Simulation summary

LDA run on D019 WCo3 (P6_3/mmc, hexagonal), -1% [0001] uniaxial strain finished: density of states within about 0.2 eV of the Fermi level = 0.992 states/eV per atom, spin polarisation near the Fermi level = -0.76 %, largest spin moment on one atom = 0.138 μB
r2SCAN run on Sc-In compound Sc8In (I4/mmm, tetragonal) finished: density of states within about 0.2 eV of the Fermi level = 1.610 states/eV per atom
r2SCAN run on Pd3FeZn2 (P4/mmm), on the lattice of Pd3FeCu2 finished: density of states within about 0.2 eV of the Fermi level = 0.515 states/eV per atom, spin polarisation near the Fermi level = -42.87 %, largest spin moment on one atom = 3.359 μB
HSE06 run on Zr-Ag-Zn compound ZrAgZn2 (Fm-3m, cubic) finished: density of states within about 0.2 eV of the Fermi level = 0.368 states/eV per atom, mean Fermi velocity = 6.509 10⁵ m/s, shear modulus (Hill average) = 44.71 GPa, Young's modulus (Hill average) = 117.5 GPa, elastic constant C11 = 144.0 GPa, elastic constant C12 = 86.04 GPa
vdW-DF3-opt1 run on CrB-type YGe (Cmcm, orthorhombic), biaxially strained by +1.6% in the (001) plane finished: density of states within about 0.2 eV of the Fermi level = 0.488 states/eV per atom, mean Fermi velocity = 4.624 10⁵ m/s, energy relative to the unstrained cell = 5.916 meV/atom, mean in-plane stress, positive in tension = 2.735 GPa
HSE06 run on La6As3P (Cm), +1.5% uniaxial strain along [100] finished: density of states within about 0.2 eV of the Fermi level = 0.485 states/eV per atom, energy relative to the unstrained cell = 1.251 meV/atom, uniaxial stress, positive in tension = 0.772 GPa
rSCAN run on Ti-Ir-Rh-In compound TiIrRhIn (I-4m2, tetragonal) finished: density of states within about 0.2 eV of the Fermi level = 0.290 states/eV per atom, mean Fermi velocity = 6.454 10⁵ m/s
HSE06 run on B2 RuAl (Pm-3m) finished: density of states within about 0.2 eV of the Fermi level = 0.627 states/eV per atom, mean Fermi velocity = 6.757 10⁵ m/s
HSE06 run on Zn-Ag-Al compound ZnAg6Al (P-6m2, hexagonal) finished: density of states within about 0.2 eV of the Fermi level = 0.260 states/eV per atom
r2SCAN run on Y-Pt-Cu compound YPt2Cu (P4/mmm, tetragonal), cell parameters taken from YPt2Pd finished: density of states within about 0.2 eV of the Fermi level = 0.197 states/eV per atom, mean Fermi velocity = 7.162 10⁵ m/s, Drude plasma energy (mean over directions) = 4.157 eV, Drude plasma energy (in the basal plane) = 4.019 eV, Drude plasma energy (along c) = 4.421 eV, resistivity times mean free path, ρλ (mean over directions) = 22.78 10⁻¹⁶ Ω m²
HSE06 run on Pd-Cu-In compound Pd2Cu3In3 (P-62m, hexagonal) finished: density of states within about 0.2 eV of the Fermi level = 0.153 states/eV per atom, shear modulus (Hill average) = 38.51 GPa, Young's modulus (Hill average) = 103.1 GPa, elastic constant C11 = 144.5 GPa, elastic constant C12 = 87.85 GPa, elastic constant C13 = 90.85 GPa
PBEsol run on ScPt2Si2 (C2/m) finished: density of states within about 0.2 eV of the Fermi level = 0.330 states/eV per atom, shear modulus (Hill average) = 64.00 GPa, Young's modulus (Hill average) = 170.7 GPa, Drude plasma energy (mean over directions) = 4.599 eV, resistivity times mean free path, ρλ (mean over directions) = 16.04 10⁻¹⁶ Ω m², Poisson's ratio (Hill average) = 0.333
HISS run on InGa3NSb3 (P3m1, trigonal) finished: density of states within about 0.2 eV of the Fermi level = 0.100 states/eV per atom
WC run on Mg-La-Ag compound MgLaAg2 (R-3m, rhombohedral) finished: density of states within about 0.2 eV of the Fermi level = 0.773 states/eV per atom, mean Fermi velocity = 4.577 10⁵ m/s
TM run on LaMnGa (P4/nmm) (remark: not the ground state) finished: density of states within about 0.2 eV of the Fermi level = 0.658 states/eV per atom, spin polarisation near the Fermi level = -4.75 %, largest spin moment on one atom = 3.303 μB
r2SCAN run on Sc2In2S (R-3m) finished: density of states within about 0.2 eV of the Fermi level = 0.612 states/eV per atom
vdW-DF3-opt2 run on Ba-Zn-In compound BaZn3In (I4mm, tetragonal) finished: density of states within about 0.2 eV of the Fermi level = 0.619 states/eV per atom
r2SCAN run on europium platinum tin silicide (EuPtSn2Si) (I4mm, tetragonal) finished: density of states within about 0.2 eV of the Fermi level = 0.423 states/eV per atom, spin polarisation near the Fermi level = 38.73 %, shear modulus (Hill average) = 34.35 GPa, Young's modulus (Hill average) = 90.51 GPa, elastic constant C11 = 124.1 GPa, elastic constant C12 = 52.25 GPa
HSE06 run on Ti-Ir-Co-Al compound TiIrCoAl (F-43m, cubic) finished: density of states within about 0.2 eV of the Fermi level = 0.205 states/eV per atom, spin polarisation near the Fermi level = 100 %, largest spin moment on one atom = 1.604 μB
optB86b-vdW run on W-Rh compound WRh3 (P6_3/mmc, hexagonal) finished: density of states within about 0.2 eV of the Fermi level = 0.760 states/eV per atom
LDA run on T′-La2PdO4, cell parameters taken from La2CuO4 finished: density of states within about 0.2 eV of the Fermi level = 0.476 states/eV per atom
PBEsol run on titanium manganese antimonide (TiMnSb) (P4/nmm, tetragonal) finished: density of states within about 0.2 eV of the Fermi level = 0.582 states/eV per atom
r2SCAN run on tantalum vanadium carbide (TaV2C2) (R-3m, rhombohedral) finished: density of states within about 0.2 eV of the Fermi level = 0.499 states/eV per atom
HSE06 run on Pt-Zn compound PtZn2 (I4/mmm, tetragonal), cell parameters taken from PtAu2 finished: density of states within about 0.2 eV of the Fermi level = 0.291 states/eV per atom